- In2BAlSb4 (Pm, no. 6): GGA-PBE lattice constant a 7.598 Å, lattice constant b 4.363 Å, lattice constant c 7.683 Å, density 5.221 g/cm³, mean distance to the nearest neighbour 2.550 Å, mean distance from B to its 4 nearest neighbours 2.463 Å
- L10 NiCu: GGA-PBEsol mean Fermi velocity 3.037 10⁵ m/s
- MgHgS2 (R3m, no. 160), Cl(S) center (next to 1 Hg and 3 Mg), site fraction 1/14: GGA-PBE lattice constant a 4.190 Å, lattice constant c 20.25 Å, mean distance from the doped site to its 4 nearest neighbours 2.868 Å, change in volume per atom 2.923 %
- TaVO4 (Cmmm, no. 65), (010) slab, t_film = 13.5 Å: PET-OMat-S (machine-learned potential) surface energy 0.52 J/m²
- Sc3Al2N5 (Immm, no. 71): PET-MAD-S 1.6 (machine-learned potential) bulk modulus 216 GPa
- Nb2SC MAX phase, (11-20) slab, t_film = 8.2 Å: GGA-PBE (remark: doubtful: it includes the strain energy of another functional's geometry) surface energy 1.92 J/m²
- PbSiGe2 (P3m1), (11-20) surface, 8.3 Å film: optB88-vdW electron affinity 4.26 eV
- Sc2Al3GaN6 (Cm, no. 8): WC (remark: doubtful: it includes the strain energy of another functional's geometry) energy of mixing from Sc5GaN6 and Al5GaN6 in the C2/m structure 81.64 meV/atom